Calculated properties

the Hf (0001)/1L-GaS contact was studied in r2SCAN+rVV10 (remark: the sheet didn't stay whole), where its work of separation without relaxation equals 5.50 J m-2, its out-of-plane spacing between the 2D layer and the electrode equals 1.85 Å, its work function Φ of the contact equals 4.60 eV and its vacuum level shift on adding the 2D layer equals 0.417 eV.

orthorhombic TiGe₂ (111) on orthorhombic FeP₂ (010) was studied in r2SCAN+rVV10 with HSE06 band edges (remark: this method failed a lab check: a barrier's change between two metals on one substrate), where its n-type Schottky barrier equals 0.340 eV and its p-type Schottky barrier equals 1.27 eV.

tetragonal CuInS₂ (110)/β-Li₃Sb (110) was studied in r2SCAN+rVV10 with HSE06 band edges, where its valence band discontinuity ΔEv (positive if higher in CuInS₂) equals -1.16 eV and its conduction band discontinuity ΔEc (positive if higher in CuInS₂) equals -1.00 eV.

Within r2SCAN with HSE06 band edges, CoSi on In2AsP(110) (remark: this method failed a lab check: a barrier's change between two contacts on one III–V crystal; this method failed a lab check: a barrier's change between two nitrides or other such compounds on Si or Ge) is found to have an n-type Schottky barrier of -0.0494 eV and a p-type Schottky barrier of 0.800 eV.

Within r2SCAN+rVV10 with HSE06 band edges, I41/a CaMoO4(112) on R-3m YOF(0001) is found to have a valence band discontinuity ΔEv (positive if higher in CaMoO₄) of -0.440 eV and a conduction band discontinuity ΔEc (positive if higher in CaMoO₄) of -2.28 eV.

Within r2SCAN+rVV10, cubic CdTe (110)/tetragonal CuInS₂ (110), lattice match 2 is found to have an interfacial work of separation of 0.366 J m-2, a shortest interatomic distance across the interface of 2.61 Å and an interface dipole Δ of -0.323 eV.

trigonal MgI₂ (011̄1)/tetragonal BaTiO₃ (100), lattice match 3 was studied in r2SCAN+rVV10 with HSE06 band edges, where its valence band discontinuity ΔEv (positive if higher in MgI₂) equals 1.97 eV and its conduction band discontinuity ΔEc (positive if higher in MgI₂) equals 2.82 eV.

Within r2SCAN+rVV10, 2L-NbTe₂I₂ (remark: this method failed a lab check: work of separation) is found to have a work of adhesion of 0.239 J m-2.